First-principles data

Cu₂HfP₂ in P3̄m1, No. 164
functional: r2SCAN meta-GGA
Hf 5d partial density of states at the Fermi level per eV per Hf atom: 0.21
Cu 3d partial density of states at the Fermi level per eV per Cu atom: 0.043
P 3p partial density of states at the Fermi level per eV per P atom: 0.083

F₈Na₂PuSr in I4̄m2, No. 119
functional: r2SCAN meta-GGA
site-resolved magnetic moment (Pu): 3.59 μB